Computed values

Task: estimate the HSE06 result for Ta$_{6}$Ge$_{2}$P (space group P$\bar{6}$2m).
Answer: density of states within about 0.2 eV of the Fermi level 0.714 states/eV per atom

Task: estimate the HSE06 result for CrB-type YSi (+1.5% (100) biaxial strain).
Answer: density of states within about 0.2 eV of the Fermi level 0.428 states/eV per atom, mean Fermi velocity 5.533 10⁵ m/s, energy relative to the unstrained cell 5.724 meV/atom and mean in-plane stress, positive in tension 2.724 GPa

Task: estimate the MS2 result for CaCuO$_{2}$ (space group P4/mmm) (-0.8% (110) biaxial strain).
Answer: density of states within about 0.2 eV of the Fermi level 0.172 states/eV per atom, mean Fermi velocity 6.866 10⁵ m/s, energy relative to the unstrained cell 1.284 meV/atom and mean in-plane stress, positive in tension -2.381 GPa

Task: estimate the PBEsol result for YZrSb (space group P4/nmm).
Answer: density of states within about 0.2 eV of the Fermi level 0.939 states/eV per atom, shear modulus (Hill average) 41.64 GPa, Young's modulus (Hill average) 108.2 GPa, elastic constant C11 115.8 GPa, elastic constant C12 82.92 GPa and elastic constant C13 61.44 GPa

Task: estimate the HSE06 result for WOBr$_{3}$ (space group C2/m) (uniaxial strain ∥ [100]: -2%).
Answer: density of states within about 0.2 eV of the Fermi level 0.439 states/eV per atom

Task: estimate the AM05 result for Co2Ag3 (space group R-3m).
Answer: density of states within about 0.2 eV of the Fermi level 1.103 states/eV per atom, spin polarisation near the Fermi level -73.69 % and largest spin moment on one atom 1.817 μB

Q: What does r²SCAN+rVV10 give for TiTaPd$_{2}$Si$_{2}$ (space group Amm2) (at the lattice parameters of TiTaNi$_{2}$Si$_{2}$)?
A: The density of states within about 0.2 eV of the Fermi level is 0.547 states/eV per atom.

Task: estimate the LDA result for CdBePH (space group P3m1).
Answer: density of states within about 0.2 eV of the Fermi level 0.175 states/eV per atom and mean Fermi velocity 5.229 10⁵ m/s